Simulation summary

| Compound | Space group | System | Theory | Remark | Result |
|---|---|---|---|---|---|
| zincblende cadmium selenide | - | Sb interstitial | r²SCAN, against HSE06's band edges | - | E_C − E_D 0.43 eV; trap depth of the deepest defect level, relative to the nearest band edge 0.70 eV |
| orthorhombic Ba3S5Si | #62 | P-for-S substitution | r²SCAN+rVV10, against HSE06's band edges | - | E_C − E_D 2.26 eV; acceptor level above the VBM 1.56 eV; trap depth of the deepest defect level, relative to the nearest band edge 1.56 eV |
| tetragonal LaVO4 | I41/amd | Hf on V's site | r²SCAN, against HSE06's band edges | - | E_C − E_D 3.56 eV; peak emission energy E_em of the defect 2.43 eV; classical energy barrier to non-radiative capture at the defect 1.49 eV |
| KSO2Br | Pmmn | Mn on S's site | r²SCAN+rVV10, against HSE06's band edges | - | E_C − E_D 1.72 eV; trap depth of the deepest defect level, relative to the nearest band edge 0.97 eV; peak emission energy E_em of the defect 0.60 eV; classical energy barrier to non-radiative capture at the defect 0.08 eV |
| tetragonal ordered Mg0.5Hg0.5SiAs2 | #82 | Cl interstitial | r²SCAN, against HSE06's band edges | - | E_C − E_D 0.38 eV; acceptor level above the VBM 1.10 eV; trap depth of the deepest defect level, relative to the nearest band edge 0.38 eV |
| inverse spinel Zn2SnO4 | Imma | interstitial H | a hydrogen-like model (on r²SCAN's band mass) | a hydrogen-like estimate | E_C − E_D 0.03 eV; trap depth of the deepest defect level, relative to the nearest band edge 0.03 eV |
| Hf3GeO8 | I-42m | interstitial Li | r²SCAN, against HSE06's band edges | - | E_C − E_D 1.35 eV; trap depth of the deepest defect level, relative to the nearest band edge 1.35 eV; acceptor level above the VBM 5.03 eV |
| monoclinic bismuth selenite | #14 | Ge-for-Bi substitution | r²SCAN, against HSE06's band edges | - | E_C − E_D 2.32 eV; acceptor level above the VBM 2.46 eV; trap depth of the deepest defect level, relative to the nearest band edge 2.32 eV |
| 2H-silicon carbide | - | F interstitial | r²SCAN, against HSE06's band edges | - | E_C − E_D 2.35 eV; acceptor level above the VBM 0.82 eV; trap depth of the deepest defect level, relative to the nearest band edge 0.82 eV |
| hexagonal dysprosium oxide | - | Ni interstitial | r²SCAN, against HSE06's band edges | 4f levels left out | E_C − E_D 1.70 eV; acceptor level above the VBM 4.49 eV; trap depth of the deepest defect level, relative to the nearest band edge 2.86 eV |
| orthorhombic As4Cd2Ge | #62 | Cl interstitial | r²SCAN, against HSE06's band edges | - | E_C − E_D 0.31 eV; acceptor level above the VBM 0.35 eV; trap depth of the deepest defect level, relative to the nearest band edge 0.31 eV |
| monoclinic ordered Cd0.125Zn0.875O | #8 | O vacancy | r²SCAN, against HSE06's band edges | - | E_C − E_D 1.07 eV; trap depth of the deepest defect level, relative to the nearest band edge 1.07 eV |